Computed values

r2SCAN run on Fe5Co3 (Cmmm) finished: Bader partial charge averaged over Fe sites = 0.16 e, Bader partial charge averaged over Co sites = -0.26 e
r2SCAN run on Th2CoAu (P21/m) finished: Th–Co nearest-neighbor distance = 2.80 Å, closest Au–Au contact distance = 2.97 Å
HSE06 run on Rb4Nb2Si8O23 (P-1) finished: theoretical lowest direct bandgap = 5.73 eV, theoretical Eg^SOC = 5.72 eV
r2SCAN run on Sr3Au4In2Ga2 (P-3m1) finished: atomic volume = 25.8 A^3/atom